First-principles data

When AgCrZrTe4 in P2/m, No. 10 is calculated with DFT-PBEsol, the atomic volume is 27.3 Å3/atom.
We ran DFT-PBE on PbSi7 in R3m, No. 160 and found that its DOS near EF (about ±0.2 eV) is 0.128 states/eV per atom.
When KYPdO3 in Imm2, No. 44 is calculated with revPBE (remark: doubtful: it includes the strain energy of another functional's geometry), the formation energy is -1.70 eV atom⁻¹.
When In3P2As in Imm2 is calculated with PET-OMat-S (machine-learned potential), the atomic volume is 27.5 Å3/atom.